We ran LDA on r2SCAN+rVV10 geometries on a free-standing Hf0.5Zr0.5O2 slab (parent phase: polar orthorhombic Pca21, orientation: (001), cation layers: 6) (polar axis c, Hf and Zr in alternate planes, in-plane lattice relaxed, with areas as cut, bare, faces named by its polarization as cut) (remark: not checked against measurements) and found that its ΔE_bulk of the parent phase relative to the m-phase (P21/c) is 43.9 meV per cation. We ran HSE06 on r2SCAN geometries on a hydroxyl's O at interstitial H (charge -1; with two electrons trapped on metals) in amorphous 2:2:1 indium-gallium-zinc oxide (remark: such values missed their lab check; a learned potential made the glass; some sites may ionize in a larger cell; some sites aren't minima in HSE06; some sites include a lasting rearrangement of the glass; most sites are probably less stable than at charge +1) and found that its average absolute ¹⁷O quadrupole coupling constant C_Q for the 5 sites where O is bonded to 2 In and 1 Zn is 4.99 MHz, its size of the quadrupole coupling C_Q of ¹⁷O (mean over the 6 sites where it's bonded to 3 In) is 4.95 MHz, its average absolute ¹⁷O quadrupole coupling constant C_Q for the 4 sites where O is bonded to 1 In and 1 Ga is 6.38 MHz and its size of the quadrupole coupling C_Q of ¹⁷O (mean over the 4 sites where it's bonded to 1 In, 1 Ga and 1 Zn) is 5.30 MHz. We ran PBEsol + Boltzmann transport with a constant mean free path on HfPtAl [#190] (r2SCAN structure) (remark: not checked against measurements) and found that its three-axis average of the transverse orbital MR at a field-mean free path product of 100 T nm is 2.0 %, its three-axis average of the transverse orbital MR at a field-mean free path product of 1000 T nm is 62 %, its orbital Δρ_∥/ρ_0 averaged over three axes at Bℓ = 100 T·nm is 0.88 % and its orbital Δρ_∥/ρ_0 averaged over three axes at Bℓ = 1000 T·nm is 17 %. When a (001)-cut slab of alpha-PbO2-type GeO2 (Pbcn) with 6 cationic layers and vacuum on both sides (indexed on a 4.3 × 5.3 × 4.8 Å cell, bare) is calculated with r2SCAN+rVV10 (remark: not checked against measurements), the avg. bond length (cation layer no. 1 from the surface, top/bottom avg.) is 1.780 Å, the avg. bond length (cation layer no. 2 from the surface, top/bottom avg.) is 1.883 Å and the avg. bond length (cation layer no. 3 from the surface, top/bottom avg.) is 1.890 Å. We ran ωB97M-V//PBE0-D3(BJ) on the gas-phase reaction TeCl(NiPr2) → TeCl + NiPr2 (remark: not checked against measurements; spin-orbit coupling is treated only roughly) and found that its BDE at 298 K is 189.7 kJ/mol, its reaction Gibbs free energy at 298 K and 1 bar is 137 kJ/mol, its reaction Gibbs free energy at 500 K and 1 bar is 101 kJ/mol and its reaction Gibbs free energy at 700 K and 1 bar is 65 kJ/mol. We ran ωB97X-D3(BJ) on gaseous TaCl4(OMe)⁻ (doublet, anion of: tetrachloro(methoxo)tantalum) and found that its largest ∠Cl–Ta–O is 121 deg. We ran RPBE//rev-vdW-DF2 on the reaction MoH(Cp)* → MoH* + (Cp)* on Si-terminated Mo3Si(110) and found that its transition-state energy relative to the adsorbed reactant is 2.57 eV. We ran HSE06 on r2SCAN geometries on a Ga atom (bonded to 4 O; 3.57 Å from the defect) at an O vacancy holding two H (charge 0; as two H on metals; the missing O was bonded to 1 In, 1 Ga and 1 Zn; nearest metals Ga at 1.7 Å, Zn at 1.8 Å, In at 2.7 Å, Zn at 2.8 Å and In at 3.5 Å) in low-density amorphous InGaZnO4 (5.24 g/cm³) (remark: such values missed their lab check; a learned potential made the glass) and found that its ⁷¹Ga QCC (C_Q) is 11.0 MHz.